Simulation summary

trigonal AsB₄P₃ (#156) by the study of doping limits (r2SCAN+rVV10, against HSE06's band edges) -> p-type Fermi-level pinning energy above the valence-band maximum -1.37 eV, CBM energy minus n-type Fermi-level pinning energy -0.12 eV
orthorhombic Al₂CsCuSe₄ (#46) by the study of doping limits (r2SCAN, against HSE06's band edges) -> p-type Fermi-level pinning energy above the valence-band maximum 0.18 eV, CBM energy minus n-type Fermi-level pinning energy 1.69 eV
hexagonal CaMgSeTe (#186) by the study of doping limits (r2SCAN+rVV10, against HSE06's band edges) -> p-type Fermi-level pinning energy above the valence-band maximum -0.35 eV, CBM energy minus n-type Fermi-level pinning energy 0.34 eV, max(n-type doping limit below CBM, p-type doping limit above VBM) 0.34 eV
tetragonal AsCu₃S₄ (#121) by the study of doping limits (r2SCAN, against HSE06's band edges) -> p-type Fermi-level pinning energy above the valence-band maximum -1.16 eV, CBM energy minus n-type Fermi-level pinning energy 0.14 eV